bare (111)-oriented gold surface, ordered monolayer of the thiol C11H24OS (R-SH → RS* + ½ H2, R = 11-hydroxyundecyl), 4.58 molecules per nm², 1 per cell
functional: rev-vdW-DF2
remark: this kind of calculation missed its lab check; without the metal adatoms that real thiolates bind; such changes were mostly too negative; without the herringbone reconstruction
change in work function on coating: -1.95 eV

gaseous HfCp(OMe), name: (cyclopentadienyl)(methoxo)hafnium
functional: binary-encounter-Bethe (BEB) theory on G0W0 levels//ωB97X-D3(BJ)
remark: not checked against measurements; spin-contaminated
total electron-impact ionization cross section at 8 eV: 1.18 Å²
total electron-impact ionization cross section at 10 eV: 2.48 Å²
total electron-impact ionization cross section at 12 eV: 4.14 Å²
total electron-impact ionization cross section at 15 eV: 6.76 Å²
total electron-impact ionization cross section at 20 eV: 11.5 Å²
total electron-impact ionization cross section at 30 eV: 17.8 Å²

beta-Ga2O3, K_Ga defect, octahedral Ga site, charge -2, no free-carrier scattering, 1e20 defects/cm³, averaged over directions
functional: r2SCAN + T-matrix and Boltzmann transport
remark: this method missed its lab check on dopants that give free carriers; the defect's scattering is probably a little low
lattice thermal conductivity at 300 K (free paths limited by boundaries to 20 nm): 5.11 W/(m K)
lattice thermal conductivity at 300 K (free paths limited by boundaries to 100 nm): 7.82 W/(m K)
lattice thermal conductivity at 300 K (free paths limited by boundaries to 1000 nm): 11.6 W/(m K)

Al2SbAs [P-4m2, tetragonal], Si_i defect, an ordered alloy, with the pure elements as reservoirs
functional: rev-vdW-DF2 with HSE06 band edges
remark: a lower state may be missing; not checked against measurements
formation energy with Fermi level in mid gap: 2.44 eV
most stable charge with Fermi level in mid gap: 2 e

the aqueous cleavage of the Si-Si bond of Si(SiH3)F2-SiH3 (a cluster model of silicon) by HF2⁻, 4 further explicit waters, etchant at 1 mol/L, associative path
functional: r2SCAN-D4/SMD//B3LYP-D4
remark: this method missed its lab check; the change with temperature is unreliable
log10 of the Eyring rate per bond in s⁻¹ (80 °C, 1 mol/L of etchant): 4.9

Ga-substituted Si3Ge (P-4m2, 0.694% of Si atoms replaced, dopant density 2.5×10²⁰ cm⁻³), ordered alloy, periodic array of neutral dopants, site beside 2 Si and 2 Ge, at the undoped r2SCAN lattice, site symmetry mm2
functional: r²SCAN
remark: not checked against measurements; another form is close in energy, and other methods may prefer it
lattice strain along c if the cell were freed: 0.061 %
lattice strain perpendicular to c if the cell were freed: 0.004 %
linear lattice strain per dopant density: 0.92 Å³
calculated change in the band gap from the dopants' lattice strain alone: -0.001 eV

TaN [P-62m, hexagonal], additional atom of rhodium, having taken the site of one N, which it pushed off
functional: r²SCAN
Bader charge of Rh: -0.98 e
magnetic moment of Rh: 0 μB
relaxation volume: 19.8 Å³
shortest Rh-N distance: 2.12 Å
shortest Rh-Ta distance: 2.30 Å

freestanding (110)-oriented rutile GeO2 (P42/mnm) film 4 cation layers thick, 2×1 cell, with 2 HF taken up on each face per 36 Å² cell
functional: r2SCAN+rVV10
remark: the same calculation in HSE06 missed its lab check; sensitive to the arrangement of H; the k-mesh can miss a band edge
ionisation energy (from the bulk band edge, mean of both faces): 8.15 eV

short-circuited TiN(111)/ZrO2(001)/TiN(111) capacitor with a polar Pca2_1 film and Ti-terminated electrodes, 8 cation planes thick, rock-salt TiN strained to fit the film, abrupt single-domain model, polarization counted from cubic fluorite, with 1/2 O removed and 1/2 F added for each outermost cation at its top interface, polarized away from the top interface
functional: r2SCAN+rVV10
remark: not checked against measurements
out-of-plane strain in the film's middle (relative to the bulk at the same in-plane lattice): 0.1 %
mean out-of-plane polar cation-anion offset in the bulk: 0.29 Å

amorphous In-Ga oxide (In:Ga = 3:1), O atom (of a hydroxyl; neighbours In at 2.20 Å (which has 5 O), In at 2.24 Å (6 O), In at 2.27 Å (6 O); H at 1.017 Å; 1.02 Å from the defect) at an O vacancy holding two H (charge +2; as one H on metal and a hydroxyl; the missing O was bonded to 4 In; nearest metals In at 2.2 Å, In at 2.2 Å, In at 2.2 Å, In at 2.7 Å and In at 3.8 Å)
functional: r2SCAN ΔSCF
remark: a learned potential made the glass; without the cell's charged background, about 0.2 eV higher per unit of positive charge
core-level O 1s binding-energy shift (relative to its element's mean in the defect-free film): 1.14 eV

hydroxylated monoclinic HfO2(001), with 7.6 bridging OH per nm², ordered monolayer of the silanetriol C18H40O3Si (O-H* + R-Si(OH)3 → O-Si(OH)2R* + H2O, R = octadecyl), 3.79 molecules per nm², 1 per cell
functional: r2SCAN+rVV10 on rev-vdW-DF2 geometries
remark: not checked against measurements; the silanes aren't cross-linked
reaction energy per molecule (from the uncoated surface and the gas, negative if favourable): -2.67 eV

InGaZnO4 quenched into the amorphous state at 3 K ps⁻¹, Zn atom (bonded to 4 O; 2.54 Å from the defect) at an O vacancy (charge +2; the missing O was bonded to 2 In and 2 Zn; nearest metals Zn at 2.1 Å, In at 2.2 Å, In at 2.3 Å, Zn at 2.5 Å and Ga at 2.7 Å)
functional: r²SCAN
remark: such values missed their lab check; a learned potential made the glass; includes a lasting rearrangement of the glass
quadrupole coupling C_Q of ⁶⁷Zn: 24.2 MHz
field-gradient asymmetry η: 0.72

freestanding Hf0.5Zr0.5O2 membrane with (001) faces and 6 cation layers, derived from the tetragonal P42/nmc polymorph, indexed on a 3.6 × 3.6 × 5.2 Å cell, Hf and Zr in alternate planes, with 2 × (O replaced by 2 F) on each face per 26 Å² cell
functional: r2SCAN on r2SCAN+rVV10 geometries
remark: not checked against measurements; the bare film is only metastable; it may have no barrier to the lower form; only metastable
energy change from the bare film (per O replaced by 2 F, taking up HF and giving off H2O, negative if favorable): -1.954 eV

bare (0001)-oriented ruthenium surface, ordered monolayer of the carboxylic acid C19H38O2 (R-COOH → RCOO* + ½ H2, R = octadecyl), 5.29 molecules per nm², 1 per cell
functional: rev-vdW-DF2
remark: this kind of calculation missed its lab check
monolayer thickness (from the uncoated surface's top atom to the molecules', not counting H): 25.1 Å

MgO [Fm-3m], N on O's site next to a vacancy of Mg, charge -1, spin 1, about C2v symmetry, nucleus: O with 6 Mg at 2.09 to 2.15 Å, 2.97 Å from the atom with the most spin, mean of 4 alike
functional: HSE
isotropic ¹⁷O hyperfine coupling a: -2.49 MHz
axial ¹⁷O hyperfine coupling b (A∥ = a + 2b): -2.51 MHz
quadrupole coupling eQVzz/h of ¹⁷O: 0.48 MHz
field-gradient asymmetry η: 0.86
net spin on the atom (in its Voronoi cell): 0.025 electrons
net s spin on the atom (in its PAW sphere): 0.001 electrons

gaseous MnCp(CO)2(NH3), name: amminedicarbonyl(cyclopentadienyl)manganese
functional: binary-encounter-Bethe (BEB) theory on G0W0 levels//ωB97X-D3(BJ)
remark: not checked against measurements
total electron-impact ionization cross section at 8 eV: 0.396 Å²
total electron-impact ionization cross section at 10 eV: 1.31 Å²
total electron-impact ionization cross section at 12 eV: 2.42 Å²
total electron-impact ionization cross section at 15 eV: 4.69 Å²
total electron-impact ionization cross section at 20 eV: 9.78 Å²
total electron-impact ionization cross section at 30 eV: 17.6 Å²

fully strained Al0.25Ga0.75N on (0001) GaN, N atom (bonded to 1 Al at 1.90 Å and 3 Ga at 1.95 to 2.00 Å; 3.1 Å from the defect's centre; 6.1 Å into the Al0.25Ga0.75N from the interface at the Ga face (0001) of GaN) at an N vacancy (charge 0; spin moment 1 μB; 6.1 Å into the Al0.25Ga0.75N from the interface at the Ga face (0001) of GaN) in a stack
functional: HSE06 ΔSCF
remark: atoms' shifts narrowly missed their lab check; one small model of the interface; the alloy is an ordered stand-in; the mean of any spin-split line; includes this model's interface dipole
core-level N 1s binding-energy shift (relative to the mean line inside the GaN without the defect): -0.11 eV

clean rutile SnO2(110) surface, etch step *OH + *OH → *O + H2O(g) (H2O forming from OH and a neighbouring OH; once the site has reacted with 2 HCl), 1.29 nm² cell
functional: r2SCAN+rVV10
remark: sensitive to the slab's thickness; the initial surface may have a lower form
highest occupied level of the slab (before the step, relative to vacuum): -7.85 eV
lowest unoccupied level of the slab (before the step, relative to vacuum): -6.40 eV

HfC [Fm-3m, cubic], boron trapped by the carbon vacancy, B next to 6 Hf
functional: r²SCAN
shortest B-Hf distance: 2.36 Å
distance of B from the nearest ideal C site (a vacated one): 0.00 Å

zinc blende GaN with Be on 12.5% of the cation sites and Si on 12.5% of the cation sites, stress-free, one quasi-random Ga36Be6Si6N48 cell
functional: r2SCAN+rVV10
remark: not checked against measurements
lattice constant a: 4.385 Å

oxygen vacancy (V_O) in the vicinity of the SiO2/GaN(1-100) interface, 0.7 Å into the amorphous SiO2 from interface 1
functional: TASK
remark: one site in one model; the same calculation in HSE06 missed its lab check
transition level above valence band of GaN (+1/0): 0.87 eV

SiI2N(CH3)2 on the Si/Ti-terminated (0001) surface of Ti5Si3
functional: r2SCAN+rVV10//rev-vdW-DF2
remark: the same calculation in rev-vdW-DF2 missed its lab check; run without spin, with rev-vdW-DF2's change with spin added; the program warned about an electronic state; some starts fell apart, so it may be short-lived
formation energy (against CH4(g), NH3(g), SiH4(g), HI(g) and H2(g)): -3.52 eV

aqueous-phase [AsO(C2H3O2)2(OH)2]−, trigonal bipyramidal, singlet, ligand bound by 2 carboxyl O; ligand, in any protonation state: acetate
functional: ωB97M-V/SMD//B3LYP-D4 with no outer waters
intrinsic atomic orbital charge on As: 2.10 e
mean intrinsic atomic orbital charge per acetate ligand: -0.55 e
mean intrinsic atomic orbital charge per hydroxide ligand: -0.47 e
intrinsic atomic orbital charge on the oxo ligand: -1.06 e
intrinsic atomic orbital charge on the most positive H: 0.384 e

Ti3SiC2 [P63/mmc, hexagonal], germanium diffusion by exchange with a vacancy, on Si's site, paired with a vacancy of Si
functional: optB86b-vdW on r2SCAN geometries
remark: not checked against measurements; activation energies built on it missed their lab check
migration barrier (within the (001) plane): 0.74 eV
top of the highest hop in which the guest moves (above the lowest guest-vacancy pair): 0.74 eV